Task: estimate the r2SCAN+rVV10 result for the barium palladium phosphide Ba$_{5}$PdP (P2$_{1}$/m, No. 11).
Answer: slope of ln(magnetic moment) vs. ln(volume) 0.02 and bulk modulus of elasticity 12.2 GPa

Task: estimate the r2SCAN result for Hf2WCr3 (R-3m).
Answer: slope of ln(magnetic moment) vs. ln(volume) 14.1 and bulk modulus of elasticity 147 GPa

Q: What does r2SCAN give for intermetallic Sc$_{3}$CoRu$_{2}$Sn$_{3}$ (P$\bar{6}$2m, No. 189)?
A: The slope of ln(magnetic moment) vs. ln(volume) is 1.92 and the bulk modulus of elasticity is 126 GPa.

Task: estimate the r2SCAN result for CaHf2F11 (Ibam).
Answer: slope of ln(magnetic moment) vs. ln(volume) 0.04 and bulk modulus of elasticity 59.3 GPa